Task: estimate the r2SCAN with HSE06 band edges result for Be₂PN₃ [Cmc2₁].
Answer: p type limit above valence band 0.96 eV and n type limit below conduction band 1.60 eV

Task: estimate the r2SCAN meta-GGA result for the In_{Ga}-C_{O} associate in beta-Ga₂O₃ [C2/m] (remark: the host may rearrange around C_O–In_Ga(+2)).
Answer: transition level above valence band (+3/+2) 1.20 eV and transition level above valence band (+2/0) 1.44 eV

Q: What does r2SCAN+rVV10 give for BaIr [R-3m]?
A: The nearest neighbours (Ir–Ir) is 2.52 Å and the nearest neighbours (Ba–Ir) is 3.30 Å.

Task: estimate the r2SCAN with HSE06 band edges result for the point defect V_{In} in wolframite-type InNbO₄ (remark: further charges may be stable).
Answer: zero phonon line (electron capture at charge +1) 2.85 eV, relaxation energy (electron capture at charge +1) 1.40 eV, emission peak if radiative (electron capture at charge +1) 1.46 eV and emission width at 300 K (electron capture at charge +1) 0.83 eV

Task: estimate the r2SCAN with HSE06 band edges result for the point defect Sᵢ in CaY₂S₄ [Pnma] (remark: further charges may be stable).
Answer: transition level above valence band (0/-2) 2.17 eV and transition level below conduction band (0/-2) 0.30 eV

Task: estimate the DD-RSH-CAM result for the point defect V_{S} in HfP₂S₆ [Fdd2] (site 16b, x/a = 0.01, y/b = 0.22, z/c = 0.99) (remark: From another starting structure this defect rearranged the whole cell, so a lower form exists, its energies are upper limits, and its levels may be wrong).
Answer: transition level above valence band (+1/0) 0.47 eV and transition level below conduction band (+1/0) 3.54 eV

Task: estimate the r2SCAN with HSE06 band edges result for the point defect Oᵢ in Ca₃Al₂O₆ [I4/mmm] (remark: further charges may be stable).
Answer: transition level above valence band (-1/-2) 0.90 eV and transition level below conduction band (-1/-2) 3.31 eV

Q: What does r2SCAN meta-GGA give for the (10-11) surface of Ag6SbF12 [R-3] (ending in F over AgF)?
A: The outer atoms move out from slab middle (F) is -0.14 Å.

Task: estimate the r2SCAN with HSE06 band edges result for the point defect Mn_{Rh} in Rh₂O₃(II) (in the growth limit that most favours this defect) (remark: further charges may be stable).
Answer: formation energy with Fermi level at valence band top (charge 0) 0.33 eV and formation energy with Fermi level at valence band top (charge -1) 2.14 eV

Q: What does r2SCAN with HSE06 band edges give for Li on Sn's site in Sn2O(SO4) [P-421c] (site 8e at 0.02 0.29 0.76)?
A: The unpaired electrons (charge +1) is 0.00, the unpaired electrons (charge 0) is 1 and the unpaired electrons (charge -1) is 0.00.

Q: What does r2SCAN meta-GGA give for a chemically disordered alloy of Y₀.₅Sc₀.₅Al₃ [Pm3̄m]?
A: The energy of formation is -0.45 eV/atom.

Q: What does r2SCAN meta-GGA give for the (10-1) surface of CoInTiS3 [P21/m] (ending in In over S, from the bulk band edges)?
A: The ionization energy is 4.58 eV.

Task: estimate the HSE06 hybrid DFT result for the (111) surface of MgTiIrAl [F-43m] (ending in half a plane of Mg over Ti, from the bulk band edges).
Answer: electron affinity 2.07 eV

Task: estimate the r2SCAN+rVV10 with HSE06 band edges result for the point defect O_{Cl} in HgCd₃Cl₈ [R3̄m] (18h site at (0.16, 0.84, 0.58)).
Answer: transition level above valence band (+2/+1) 0.05 eV, transition level below conduction band (+2/+1) 3.73 eV, transition level above valence band (0/-1) 1.66 eV and transition level below conduction band (0/-1) 2.12 eV

Task: estimate the HSE06 hybrid DFT result for the Hᵢ-Si_{Al} associate in α-Al₂O₃ [R3̄c].
Answer: binding energy (positive if they attract) (Si_Al(+1) + H_i(+1) → Si_Al–H_i(+2)) -0.37 eV, binding energy (positive if they attract) (Si_Al(+1) + H_i(-1) → Si_Al–H_i(0)) 0.54 eV and binding energy (positive if they attract) (Si_Al(0) + H_i(-1) → Si_Al–H_i(-1)) 1.74 eV

Q: What does r2SCAN meta-GGA give for a dilute Ga solute in Ta [Im-3m] (remark: it replaces Ta)?
A: The heat of solution from its element is -0.33 eV, the heat of solution at saturation is 0.59 eV, the change of volume is -2.9 Å³ per solute atom and the strongest binding with a neighbouring vacancy is 0.50 eV.